Simulation summary

With transition-state theory on RPBE//r²SCAN+rVV10, we obtain for the etch step (*O)3Si(OH) + HF(g) + H2O(g) → (*O)2SiF(OH) + *OH + H2O(g) (HF breaking the Si-O back bond, with H2O as the proton's relay) on a-SiO2, surface OH number density = 4.1 per nm² (at a site where one Si atom starts bonded to O at 1.60, O at 1.63, O at 1.64, O at 1.64 Å, 1.45 nm² cell) (remark: r2SCAN+rVV10 missed its lab check on barriers; a higher saddle may lie on the way; one patch of a glass that a learned potential made; one site of one small amorphous model; the surface is metastable, as it has a lower form) a base-10 logarithm of the forward rate constant in s⁻¹ at 25 °C, with the adsorbed state as the initial state of -11.8, a base-10 logarithm of the forward rate constant in s⁻¹ at 250 °C, with the adsorbed state as the initial state of -1.3 and a base-10 logarithm of the forward rate constant in s⁻¹ at 600 °C, with the adsorbed state as the initial state of 4.2.